monoclinic Y3HfInAlSi4(10-2) surface [Pm] / r2SCAN / surface energy σ 0.97 J/m^2
W5NiIr4 [Pmma] / r²SCAN, with independent particles / thin-film extinction coefficient (k) at λ = 365 nm 3.37 / 365 nm refractive index (RI) of the film 3.97
rhombohedral Sb4TeSe5 [R-3m] / r²SCAN+rVV10 / computed bandgap energy 0.28 eV
rhombohedral Hf5MoAl2 [R-3m] / r2SCAN / shear modulus μ 41 GPa / Young's modulus (Y) 112 GPa
ScTiN2 [R-3m], double counting: following, bands: r2scan, kelvin: 600, wavelength: 633 / r²SCAN+DMFT at 600 K with no U on the anions / paramagnetic gap from the DMFT optics calculation 0.0 eV / DMFT reflectance at 633 nm 37 % / optical absorption coefficient α at λ = 633 nm (DMFT) 28.2 per μm / DMFT optical spectral weight below 0.5 eV relative to band theory 97 % / fraction of incident solar energy absorbed by the flat metal surface in DMFT 45 % / DMFT luminous transmittance of a 10 nm thick film 75 %
Ba4Bi2O [I4/mmm], temperature: 300, bands: hse06, doping: 20 / Boltzmann transport at a constant relaxation time (r²SCAN's bands fitted to HSE06's, with spin-orbit coupling) / thermopower at 300 K for electron doping of 10²⁰ cm⁻³ within the constant scattering time approximation -43 μV K⁻¹ / conductivity effective mass at an electron concentration of 10²⁰ cm⁻³ and 300 K 0.33 m₀ / Fermi surface complexity factor at 300 K for an electron concentration of 10²⁰ cm⁻³ 0.9 / doping-optimized n-type power factor at 300 K for a 10 fs scattering time 2.2 μW/(cm K²) / n-type PF_max (best axis, 300 K, τ = 10 fs) 2.9 μW/(cm K²) / best-to-worst-axis S²σ ratio at 300 K, at the electron concentration that maximises the best-axis S²σ 4.1
BeSc2S4 [Fd-3m] / r2SCAN / formation energy per atom -1.84 eV atom⁻¹
rhombohedral Bi3SbS6 [R3] / r²SCAN+rVV10 / computed bandgap energy 1.05 eV
BaInP2N5 [P212121] / r²SCAN+rVV10 / magnetization M 0.00 Bohr magnetons per atom
tetragonal LiCuBeSiS4 [I-4], temperature: 300, mass of: Cu, mass: 7.0 / Boltzmann equation in r²SCAN, with Cu's mass set to 7 / coherence fraction κC/(κP + κC) at 300 K from r2SCAN BTE calculations with one element's mass modified 0.41 % / four-phonon contribution to the total scattering rate of heat-carrying phonons at 300 K with one element's mass modified (BTE, r2SCAN) 9.2 % / Λ50 at 300 K (phonon BTE, r2SCAN, mass of one element changed) 170.1 nm / r2SCAN phonon thermal conductivity in the a direction at 300 K from Boltzmann transport theory with one element's mass artificially altered 23.93 W/mK / b-direction κph at 300 K from the Peierls–Boltzmann equation at the r²SCAN level, with one element assigned a different atomic mass 23.93 W/mK / r²SCAN Boltzmann transport lattice thermal conductivity κ_lat along c at 300 K with an artificial mass for one element 29.90 W/mK
KCu3Se2 [P-3m1], (0001) surface / r²SCAN+rVV10 (remark: may be polar) / surface energy σ 0.69 J/m^2
trigonal Sc2TaC2 [P-3m1] / r²SCAN+D4 / magnetization M 0.00 Bohr magnetons per atom
hexagonal CaCu2Au3 [P6/mmm] / r2SCAN / average volume per atom 18.4 Å^3/atom
tetragonal Pt5InAs [P4/mmm] / r2SCAN / r2SCAN resistivity of a square wire of width 8 nm at 300 K 47.8 μΩ·cm
trigonal Re3ON [P-3m1] / r²SCAN, with independent particles / thin-film extinction coefficient (k) at λ = 365 nm 2.39 / 365 nm refractive index (RI) of the film 3.88
NiAs-type MgS [P63/mmc] / DD-r²SCANH / computed bandgap energy 5.33 eV
LiGe2Br5 [Cm], (11-4) surface / r²SCAN+rVV10 / surface energy σ 0.20 J/m^2
orthorhombic Rb4SnO4 [P2_12_12_1] / r2SCAN / decomposition energy (negative if stable) 24 meV per atom
triclinic MgNb6O16 [P1], temperature: 300 / r2SCAN / c-axis lattice thermal conductivity at 300 K from the Boltzmann transport equation with r2SCAN 3.30 W/mK
rhombohedral Ac3BiFe4O12 [R3] / r²SCAN+U, an upper bound / energy gain from the polar distortion 4.2 meV per atom / polarization switching barrier 4.2 meV per atom
orthorhombic MgTi3N4 [Cmmm] / r2SCAN / spin polarization P of the electric current (P < 0 for minority spin) 0.00 % / lowest Drude plasma frequency in any crystal direction 4.97 eV / maximum plasma frequency over all directions 5.01 eV / ρλ product 11.3 10⁻¹⁶ Ω m² / (ρλ)_min (best transport axis) 11.1 10⁻¹⁶ Ω m² / ρλ along the worst axis 11.7 10⁻¹⁶ Ω m²
rhombohedral HgInO2 [R-3m] / r2SCAN / average volume per atom 15.9 Å^3/atom
tetragonal Pd2SeI2 [I4_1/amd] / r2SCAN / average volume per atom 34.8 Å^3/atom
Cu6Cr3RhMo4O24 [R-3] / HSE06, on the structure from r²SCANh, of the electrons alone, at long wavelengths / HSE06 refractive index 2.732 / Δn (HSE06) 0.039
tetragonal BaZnSnAs [I4/mmm] / r²SCAN+rVV10 / bulk elastic modulus 48 GPa
cubic Ti16Co13 [I-43m] / r2SCAN / shear modulus μ 50 GPa / Young's modulus (Y) 136 GPa
RbBa2GeO4F [I4/mcm], (101) surface / r2SCAN / valence band maximum below the vacuum level 4.92 eV
monoclinic Cs5Ta2Nb3O10F10 [Pc] / r2SCAN / average volume per atom 16.9 Å^3/atom
Ca2AuBi [Fm-3m] / r²SCAN+rVV10 (remark: without spin-orbit coupling) / computed bandgap energy 0.20 eV
HgSn8 [Pmm2] / r²SCAN+rVV10 / shear modulus μ 21 GPa / Young's modulus (Y) 55 GPa
orthorhombic PdO2 (palladium dioxide) [Pbcn] / HSE06 / computed Eg^dir 1.93 eV
monoclinic ScHf3S6 [C2/m] / r²SCAN+rVV10 / a-axis plasma energy ħω_p 4.65 eV / plasma frequency along the b axis 4.64 eV / plasma frequency ωp along c 3.25 eV / maximum plasma frequency over all directions 4.68 eV